Simulation summary

[r²SCAN+rVV10 shifted to the HSE06 gap] Cs2Hg3Cl8 (C2/m, #12): static refractive index n(0) = 1.75, ε_∞ = 3.06, refractive index at 589 nm = 1.79, long-wavelength Δn = 0.169, birefringence value (Δn) at λ = 589 nm = 0.185, V_d = 28
[r²SCAN+rVV10] SnBr4·5H2O (C2/c): effective hole mass along a direction 13° from the a axis = 4.8 m0, hole effective mass along the b axis = 11 m0, hole effective mass at 13° from the normal to the ab plane = 36 m0
[r2SCAN] La2NiIr4P3 (P-4m2, #115): magnetization M = 0.05 μB per atom
[r²SCAN+rVV10] Cs5S2F (C2/c, #15): electron DOS effective mass = 0.37 m0, 300 K effective density of conduction-band states N_C = 5.6e+18 cm^-3, energy separation between the two lowest conduction bands = 0.50 eV, effective hole mass = 6.9 m0, valence-band density-of-states effective mass = 6.8 m0, N_v at 300 K = 4.5e+20 cm^-3
[r²SCAN+U] MgFeO3 (R-3, #148): bandgap pressure coefficient α_P = 11.4 meV/GPa, theoretical band gap volume deformation potential = -1.87 eV, theoretical hydrostatic deformation potential of the lowest direct gap (dE/d ln V) = -1.94 eV, d ln μ/d ln V of the magnetic moment μ = 0.26, bulk modulus −V(∂P/∂V) = 164 GPa
[r2SCAN] Y4In2O (I4/mmm): Y 4d PDOS at E_F (states/eV/Y atom) = 0.21, In 5s PDOS at E_F (states/eV/In atom) = 0.008, In 5p PDOS at E_F (states/eV/In atom) = 0.12, O 2p PDOS at E_F (states/eV/O atom) = 0.011
[r2SCAN] Zn4Al5 (I4/mmm, #139): 3d orbital population per Zn atom (occupied states) = 9.9, centroid of the occupied Zn 3d PDOS (E_F = 0) = -7.93 eV, 3p orbital population per Al atom (occupied states) = 2.5, centroid of the occupied Al 3p PDOS (E_F = 0) = -4.55 eV
[r2SCAN] Ba3CeRe2N8 (P-3m1): bandgap pressure coefficient α_P = 32.9 meV/GPa, theoretical band gap volume deformation potential = -2.81 eV, theoretical hydrostatic deformation potential of the lowest direct gap (dE/d ln V) = -3.17 eV, bulk modulus −V(∂P/∂V) = 85.5 GPa
[r²SCAN + SOC] Li6PbI8 (Fm-3m, #225): spin-orbit-induced spin splitting in the valence band = 0.00 meV, linear spin-splitting coefficient for holes = 0.00 eV Å, conduction band spin-splitting energy = 0.00 meV, spin-splitting coefficient α_CB = 0.00 eV Å
[r2SCAN] NiRhZnIn (F-43m, #216): L* = 77, CIELAB red-green coordinate a* = 0.00, CIELAB b* = 4, C* value in CIELAB color space = 4
[r²SCAN+rVV10] Na3MnTi2Te6 (C2/m, #12): 5p orbital population per Te atom (occupied states) = 4.8, barycentre of the filled part of the Te 5p band referenced to the valence band edge E_v = -2.79 eV
[r2SCAN] PaRu3 (Pm-3m, #221): average volume per atom = 16.2 Å³ per atom
[r²SCAN shifted to the HSE06 gap] La5As2O10Br (C2/m, #12): refractive index at 589 nm at 4° to the c axis = 2.01, refractive index along the b axis at 589 nm = 2.06, refractive index at 589 nm nearly normal to the bc plane = 2.09
[r²SCAN+U] LiNiBO3 (lithium nickel borate) (P-1, #2): electron effective mass m* = 14.00 m0
[r2SCAN] La2NiAu3 (Pmm2, #25): La 5d PDOS at E_F (states/eV/La atom) = 1.02, La 4f PDOS at E_F (states/eV/La atom) = 0.11, Ni 3d PDOS at E_F (states/eV/Ni atom) = 0.56, Au 5d PDOS at E_F (states/eV/Au atom) = 0.074
[HSE06] Tl2SeO3 (thallium(I) selenite) (C2/m, #12): theoretical bandgap energy = 3.07 eV
[r2SCAN] Mg9AgIn2 (P4/mmm): Ag 4d PDOS at E_F (states/eV/Ag atom) = 0.036, In 5s PDOS at E_F (states/eV/In atom) = 0.061, In 5p PDOS at E_F (states/eV/In atom) = 0.63
[r²SCAN + SOC] BaSr2MoN4 (Pmn21): spin-orbit-induced spin splitting in the valence band = 0.00 meV, linear spin-splitting coefficient for holes = 0.10 eV Å, conduction band spin-splitting energy = 7 meV
[r2SCAN] BaHfPt (P4/nmm): absorption cross section per unit volume of a small sphere in water from 400 to 700 nm = 18 μm²/μm³, absorption cross section per unit volume of a small sphere in water from 700 to 1350 nm = 7.2 μm²/μm³
[r2SCAN] Sc2Cu2Si3 (Cmcm, #63): 3d orbital population per Sc atom (occupied states) = 2.0, centroid of the occupied Sc 3d PDOS (E_F = 0) = -2.51 eV, 3d orbital population per Cu atom (occupied states) = 9.7, centroid of the occupied Cu 3d PDOS (E_F = 0) = -4.18 eV, 3p orbital population per Si atom (occupied states) = 3.3, centroid of the occupied Si 3p PDOS (E_F = 0) = -4.00 eV
[HSE06] YHS (P-6m2, #187): theoretical bandgap energy = 2.50 eV
[r²SCAN+U] TlHgPuBr6 (P-31c, #163): Pu-site μ_spin magnitude (incl. SOC) = 4.65 μ_B, net spin moment with SOC = 4.86 μB per formula unit
[r2SCAN] Co5PtS8 (F-43m): μ_Pt = -0.18 μ_B
[r2SCAN] Sc6P2S3 (C2/m, #12): 3d orbital population per Sc atom (occupied states) = 1.9, centroid of the occupied Sc 3d PDOS (E_F = 0) = -2.94 eV, 3p orbital population per P atom (occupied states) = 4.1, centroid of the occupied P 3p PDOS (E_F = 0) = -3.54 eV, 3p orbital population per S atom (occupied states) = 4.8, centroid of the occupied S 3p PDOS (E_F = 0) = -5.42 eV
[r2SCAN] GdYAgIn (F-43m, #216): magnetization M = 0.00 μB per atom
[r2SCAN] La3Zn2Ga (P4/mmm, #123): imaginary part of the interband dielectric function at 0.5 eV = 30, imaginary part of the interband dielectric function at 0.75 eV = 27, imaginary part of the interband dielectric function at 1 eV = 36, imaginary part of the interband dielectric function at 1.25 eV = 40, imaginary part of the interband dielectric function at 1.5 eV = 32, imaginary part of the interband dielectric function at 2 eV = 22
[r2SCAN] Y2AgAuO4 (P-6m2, #187): average volume per atom = 16.5 Å³ per atom
[r2SCAN] Co3Ir5 (Cmmm, #65): d ln μ/d ln V of the magnetic moment μ = 1.31, bulk modulus −V(∂P/∂V) = 279 GPa
[r2SCAN] Ba8CuAu2 (C2/m, #12): electric field gradient V_zz at Cu = -0.74 ×10²¹ V/m², Cu quadrupolar asymmetry parameter η_Q = 0.67, magnitude of the Cu quadrupole coupling constant = 3.91 MHz, highest nuclear quadrupole resonance frequency of copper = 2.10 MHz
[r²SCAN+U] Ce2Th3O9 (I-4m2, #119): 5d orbital population per Ce atom (occupied states) = 1.2, barycentre of the filled part of the Ce 5d band referenced to the valence band edge E_v = -4.57 eV, 4f orbital population per Ce atom (occupied states) = 1.2, barycentre of the filled part of the Ce 4f band referenced to the valence band edge E_v = -0.54 eV, 6d orbital population per Th atom (occupied states) = 1.3, barycentre of the filled part of the Th 6d band referenced to the valence band edge E_v = -5.16 eV
[r2SCAN] LaAg2Zn2 (I4/mmm): unscreened intraband plasma energy = 5.26 eV, minimum unscreened plasma energy over polarizations = 4.03 eV, ħω of the lowest plasmon = 10.96 eV, −Re(ε)/Im(ε) at a wavelength of 633 nm = 0.76, solar absorptance of an opaque sample = 28 %, visible transmittance T_vis at a film thickness of 10 nm = 32 %
[r2SCAN] Ca2La3Rh2 (C2/m): E_form = -0.47 eV per atom